Simulation summary

pristine C54 TiSi₂(001), C atom (bonded to N and 3 C; one of 2 alike) of intact adsorbed SiH2(NHtBu)2, coverage 0.64 × 10¹⁴ cm⁻² / r2SCAN+rVV10 (remark: the thin slab distorts; the surface is metastable, as it has a lower form; at best metastable, as a reacted form is lower) / C-N bond distance 1.47 Å / smallest bonded C–C distance 1.53 Å / longest C–C bond length 1.54 Å / height relative to the topmost heavy atom of the surface before adsorption 3.8 Å
(101)-oriented α-cristobalite SiO₂ with surface concentrations of 2.4 × 10¹⁴ OSi(CH3)3/cm² and 2.4 × 10¹⁴ OH/cm², C atom (in a molecule with no bond to the surface; bonded to N and 3 C; one of 2 alike) of intact adsorbed W(NtBu)2(NMe2)2, coverage 0.61 × 10¹⁴ cm⁻² / r2SCAN+rVV10 (remark: one of several forms of this termination) / C-N bond distance 1.43 Å / bond length d(C-C) 1.53 Å / height relative to the topmost heavy atom of the surface before adsorption 3.9 Å